Calculated properties

With PBEsol, we obtain for diffusion of the Mo vacancy along the coincidence interface of tetragonal MoSi2(110) with Ti(0001) (matched at 4:9 surface cells, rotated by 0.1°, Ti strained by 2.8% and 2.5%) (remark: the same calculation in r2SCAN missed its lab check; an idealized interface; metastable, as the host can rebuild around the defect) an energy barrier to migration along [-111] of 3.47 eV, a migration barrier in the plane, perpendicular to [-111] of 3.47 eV, a migration barrier along the easiest direction, referenced to bulk of -2.15 eV and a migration barrier in the easiest direction minus the bulk's, plus the segregation energy of -4.47 eV.